Crystal & Space group & System & Method & Remark & Result \\
\hline
ClF3 adsorbed on hydroxylated α-Al2O3(0001), with 15.3 bridging OH per nm² & - & coverage 0.73 per nm², intact & r2SCAN+rVV10 & - & shortest adsorbate–surface Cl–O distance 2.17 Å; shortest donor-H-to-acceptor distance in O-H···F hydrogen bonds from the surface 1.84 Å; largest Δr(Cl–F) upon adsorption 0.101 Å \\
gas-phase dissociation SiEt(NMe2)3 → SiEt(NMe2)2 + NMe2 & - & - & ωB97M-V//ωB97X-D3(BJ) & not checked against measurements & D_0 4.24 eV \\
molybdenum film growth reaction MoCl$_{4}$(g) + 2 CH$_{3}$CH$_{2}$OH(g) → Mo(s) + 2 CH$_{3}$CHO(g) + 4 HCl(g) & - & - & optB88-vdW//rev-vdW-DF2 & this method missed its lab check, putting depositions too far uphill & reaction energy (electronic) 2.48 eV; free energy change of the reaction at 200 °C, 1 bar of each gas 0.09 eV; free energy change of the reaction at 300 °C, 1 bar of each gas -0.30 eV; free energy change of the reaction at 400 °C, 1 bar of each gas -0.70 eV \\
wurtzite-type Al$_{0.75}$Y$_{0.25}$N(0001) capacitor with N-terminated TaN(111) electrodes at zero bias & - & 8 cation layers thick, ordered alloy with minority cations in zigzag chains, rock-salt TaN strained to match the film, abrupt interfaces, single domain & TASK on r2SCAN+rVV10 geometries & not checked against measurements; the electrode is strained by up to 7.8%; an electrode reconstructed & electric field across the film thickness (negative when opposing the polarisation) 2.1 MV/cm \\
ligand substitution [Pd(H$_{2}$O)$_{4}$]²⁺ + C$_{2}$H$_{2}$N$_{3}$⁻ ⇄ [Pd(C$_{2}$H$_{3}$N$_{3}$)(OH)(H$_{2}$O)$_{2}$]⁺ + H$_{2}$O in aqueous medium & - & ligand, in any protonation state: 1,2,4-triazole & ωB97M-V/SMD//B3LYP-D4 with 12 explicit outer waters & this method missed its lab check; the method's mean absolute error on like measurements is 1.8 log units; a structure keeps a stray imaginary mode & common logarithm of the equilibrium binding constant at 25 °C 13.8; standard molar Gibbs energy of reaction at 25 °C -78.8 kJ mol⁻¹ \\
decomposition of surface-bound Nb(CH$_{3}$) to Nb* and CH$_{3}$* on Si-terminated NbSi$_{2}$ (10$\bar{1}$2) & - & - & RPBE//rev-vdW-DF2 & this method puts whole depositions too far uphill; the surface itself rearranges & ΔE$_{r}$ (each adsorbed species calculated separately) 0.15 eV \\
bulk YF$_{3}$ crystal & Pnma & etch reaction YF3(s) + CH3OH(g) → YF2(OCH3)(g) + HF(g) & rev-vdW-DF2//r2SCAN+rVV10 & only r2SCAN+rVV10 has a lab check's verdict & ΔE$_{overall}$ per atom removed 4.66 eV \\
adsorbate-free cubic-phase TaN(100) with structural distortion & - & C atom (in C4F2; bonded to 2 C, and to Ta of the surface) of reacted hexafluorobutadiene (split into C4F2 (on N and Ta) and 4 × F (on Ta)), adsorbed at an areal density of 0.65/nm² & RPBE ΔSCF on r2SCAN+rVV10 geometries & its lab check passed, but had no case like this; the thin slab distorts; the surface is metastable, as it has a lower form; the slab is probably too thin, so it may be 0.4 eV off; other products may be lower & binding energy E$_{b}$ of the carbon 1s level with respect to the Fermi energy after calibration to one experimental line 283.13 eV \\
dissociation of [Pd(OH)$_{3}$(H$_{2}$O)]⁻ into [Pd(OH)$_{4}$]²⁻ and H⁺ in water & - & - & LC-ωPBE-D3(BJ)/SMD//B3LYP-D4 with no outer waters and a literature proton hydration energy & the same calculation in ωB97M-V/SMD missed its lab check; the method's mean absolute error on like measurements is 4.1 log units & dissociation constant (pKa, 25 °C) 15.3 \\
the reaction CH2NH* → CH2* + NH* on Cu(111) & - & - & r2SCAN+rVV10//rev-vdW-DF2 & not checked against measurements & ΔE$_{r}$ (each adsorbed species calculated separately) 0.50 eV \\
bixbyite dysprosium sesquioxide & - & $\mathrm{N_{O}}$ center & r2SCAN with HSE06 band edges & a further charge may be stable; this method missed its lab check & maximum stable charge state, q$_{max}$ 3 e; lowest value of q among the stable charge states -1 e \\
transition state of the gas-phase reaction Ru(C6H6) + Si(NH2)4 → RuH(NHSi(NH2)3)(C6H6) & - & triplet path; second reactant: a molecular model of an amino group; surface modeled: silicon nitride & ωB97X-D3(BJ) & another of the model's groups binds in the highest saddle, which may lie too low & bond-breaking H···N distance 1.50 Å; Mayer bond order (MBO) of the H–N bond being broken 0.35; Ru-H distance (forming bond) 1.66 Å; Ru–H Mayer bond order (forming bond) 0.61; Ru-N distance (forming bond) 2.03 Å; Ru–N Mayer bond order (forming bond) 0.56 \\
Be and Sn co-doped wurtzite AlN (16.7% and 16.7% of cation sites, respectively) & - & zero external stress, random alloy modelled by one Al$_{32}$Be$_{8}$Sn$_{8}$N$_{48}$ SQS & HSE & not checked against measurements & unit-cell dimension a 3.127 Å; c-axis lattice constant 5.014 Å \\
ZrO$_{2}$ in the polar orthorhombic Pca2_1 structure with Al replacing 6.25% and Si replacing 3.12% of the cations, charge-balanced by vacancies on 1.56% of the O sites & - & at zero stress, single quasirandom Zr$_{29}$Al$_{2}$SiO$_{63}$ supercell without domain walls, tensor axes: 1 long axis, 3 along P (P = 0 in fluorite) & GGA-PBEsol & not checked against measurements; the polar phase is strongly distorted & stiffness matrix element C11 292 GPa; stiffness matrix element C22 371 GPa; stiffness matrix element C33 383 GPa; stiffness matrix element C23 136 GPa; stiffness matrix element C13 100 GPa; stiffness matrix element C12 121 GPa \\
β-Si3N4 & P63/m & O on N's site, charge -2, spin 1/2, on the N site with 3 Si at a mean 1.74 Å, about C1 symmetry, nucleus: Si with 3 N at 1.80 to 1.84 Å, 2.72 Å from the atom with the most spin & r2SCAN on HSE06 geometries & this charge is never the stable one; the isotropic part lacks core polarization & Si-29 contact hyperfine constant 132 MHz; axial spin-dipolar term b of the ²⁹Si A-tensor (A∥ = a$_{iso}$ + 2b) -17.0 MHz \\
fluorinated silicate glass (SiOF) containing 7 at.% F (Si$_{36}$F$_{8}$O$_{68}$ cell) & - & one HF molecule, guest in the most stable position of one cell, its centre 2.65 Å from the nearest atom of the empty glass, nearest guest–host pair H–O at 1.71 Å & r2SCAN+rVV10 & not checked against measurements; the glass is a bond-switching model & ΔE$_{sol}$ (free gas → dissolved state, negative if exothermic) -0.51 eV; ZPE correction to E$_{sol}$ 0.07 eV \\
amorphous SiO2 with 4.1 OH per nm² & - & reaction O-H* + WF6 → O-WF5* + HF, 1.45 nm² cell & optB88-vdW//r2SCAN+rVV10 & not checked against measurements; one patch of a glass that a learned potential made; the slab has a lower form & ΔE$_{rxn}$ (separated reactants → adsorbed products) 0.07 eV; ΔE$_{rxn}$ (separated reactants → separated products) 0.09 eV; desorption energy of the gaseous by-product 0.03 eV \\
gaseous Ta(NtBu) & - & name: (tert-butylimido)tantalum & binary-encounter-Bethe (BEB) theory on Hartree-Fock orbitals with an ωB97M-V threshold & not checked against measurements; its ionization threshold is unsure; Hartree-Fock's electronic state may differ from DFT's & total EI cross section (50 eV) 17.6 Å²; total EI cross section (70 eV) 18.2 Å²; total EI cross section (100 eV) 17.5 Å²; total EI cross section (200 eV) 13.6 Å²; total EI cross section (500 eV) 7.92 Å²; total EI cross section (1000 eV) 4.79 Å² \\
Li2AgSn2 & I41/amd & r2SCAN structure & LAK & - & product of bulk resistivity and electron mean free path for current along a, with constant mean free path 19.6 ×10⁻¹⁶ Ω m²; product of bulk resistivity and electron mean free path for current along c, with constant mean free path 30.3 ×10⁻¹⁶ Ω m²; resistivity scaling figure of merit ρλ (constant-λ approximation, from orientation-averaged σ) 22.2 ×10⁻¹⁶ Ω m² \\
AsI$_{3}$ crystal & - & molecular solid, space group: R$\bar{3}$, formula units per primitive cell: 2 & rev-vdW-DF2 & this method missed its lab check on differences between like compounds; the crystal's bond lengths may be wrong, to judge by measurements; the molecule's bonding changes as it leaves the crystal; this functional's sublimation energies depend on the pseudopotentials & static-lattice sublimation energy 117.5 kJ mol⁻¹; molar sublimation enthalpy Δ_subH_m(298 K) 112.7 kJ mol⁻¹; cohesive energy of the crystal relative to unrelaxed molecules 204.7 kJ mol⁻¹; ΔE$_{relax}$ (isolated molecule, crystal geometry → optimized geometry) -87.2 kJ mol⁻¹ \\
one rhodium atom on an unsupported, defect-free monolayer of 1H-WS$_{2}$ & - & - & rev-vdW-DF2 on r2SCAN+rVV10 geometries & not checked against measurements & permeation barrier across the sheet, referenced to the landing site 4.63 eV \\
a C dangling bond (backed by three Si) with added H near the interface of SiO2 on the polar faces of 4H-SiC & - & 0.9 Å into the 4H-SiC from interface 2, the C face, (000-1), of 4H-SiC against SiO2 & HSE & one site in one model; a lower structure may be missing; this method missed its lab check & binding energy (positive if bound) relative to interstitial H 7.0 Å into the 4H-SiC (Fermi level at the VBM of 4H-SiC) 2.78 eV; binding energy (positive if bound) relative to interstitial H 7.0 Å into the 4H-SiC (Fermi level at mid-gap of 4H-SiC) 4.35 eV; binding energy (positive if bound) relative to interstitial H 7.0 Å into the 4H-SiC (Fermi level at the CBM of 4H-SiC) 1.94 eV \\
the gas-phase dissociative electron attachment e⁻ + OsI4 → OsI3⁻ + I & - & - & ωB97M-V//ωB97X-D3(BJ) & not checked against measurements; unsure, as CCSD(T) disagrees & thermochemical threshold at 0 K -1.50 eV \\
clean Ru(0001) & - & reaction C7H5O* + H2O → benzaldehyde + OH* at a full inhibitor layer of benzaldehyde (bound by benzaldehyde → C7H5O* + ½ H2; 2.5 per nm²), lateral cell area 1.57 nm², under 10 Pa of gas & transition-state theory on rev-vdW-DF2//r2SCAN+rVV10 & r2SCAN+rVV10 missed its lab check on layers' densities and losses; includes a rearrangement of the surface; the loss may only thin the layer; with estimated vibrations & log10 of the site-normalised net rate (s⁻¹) at 150 °C, parallel reactions not considered -21.4; log10 of the site-normalised net rate (s⁻¹) at 250 °C, parallel reactions not considered -15.9; log10 of the site-normalised net rate (s⁻¹) at 350 °C, parallel reactions not considered -12.1; log10 of the site-normalised net rate (s⁻¹) at 450 °C, parallel reactions not considered -9.4 \\
(100)-oriented germanium (2x1 reconstruction, each dimer atom passivated by one hydrogen atom) & - & ordered monolayer of the alkene C14H28 (Ge-H* + R-CH=CH2 → Ge-CH2CH2R*, R = dodecyl), 3.13 molecules per square nanometre, with 1 in the computational cell & rev-vdW-DF2 & this kind of calculation missed its lab check; such changes were mostly too negative & work function shift relative to the uncoated surface, from the vacuum potential step in the absence of band bending -0.68 eV \\
H$_{2}$S on unpassivated amorphous HfO$_{2}$ & - & coverage 0.84 per nm², reacted: split into SH (on Hf) and H (on O), 1 S-H bond opened & ωB97M-V//r2SCAN+rVV10 & not checked against measurements; one small patch, and a learned potential made the glass; other products may be lower & reactive adsorption energy from the gas (negative if exothermic) -2.16 eV \\
[Ti(C$_{5}$HF$_{6}$O$_{2}$)(OH)$_{3}$(H$_{2}$O)] dissolved in water & - & distorted octahedral, singlet, ligand bound by 2 carbonyl O; ligand, in any protonation state: hexafluoroacetylacetonate & ωB97M-V/SMD//B3LYP-D4 with no outer waters & - & highest occupied orbital eigenvalue ε$_{H}$ -9.735 eV; orbital energy of the possibly diffuse LUMO -0.642 eV; gas-to-solution transfer energy (continuum solvent model) -87.8 kJ mol⁻¹; total dipole moment 6.65 D \\
gas-phase electron-impact dissociative ionization e + NClBr → NCl⁺ + Br + 2e & - & - & B2GP-PLYP-D3(BJ)//ωB97X-D3(BJ) & not checked against measurements & thermochemical threshold at 0 K 12.22 eV \\
gas-phase dissociative ionization e⁻ + GaMe2(GeH3) → GaMe(GeH3)⁺ + CH3 + 2 e⁻ & - & - & ωB97M-V//ωB97X-D3(BJ) & not checked against measurements & thermochemical threshold at 0 K 9.15 eV \\
GaN (gallium mononitride) & - & $\mathrm{Li_{Ga}}$ center, charge -1, spin 1/2, about C3v symmetry, nucleus: N with 3 Ga at 1.94 Å, with the most spin & HSE & - & p contribution to the site's PAW-sphere spin magnetisation 0.518 electrons \\
Ca and Si co-doped wurtzite AlN (16.7% and 16.7% of cation sites, respectively) & - & (0001) film, in-plane biaxial strain -3%, a single quasi-random Al$_{32}$Ca$_{8}$Si$_{8}$N$_{48}$ configuration & GGA-PBEsol & not checked against measurements & open-circuit longitudinal sound velocity along the c axis 9.97 km s⁻¹ \\
a-GaZnO (Ga:Zn = 1:2) & - & O atom (bonded to 1 Ga and 3 Zn at 1.87 to 2.16 Å), pristine, quenched model 1 & r2SCAN with semicore states & such values missed their lab check; a learned potential made the glass & NQCC C_Q for ¹⁷O 3.32 MHz \\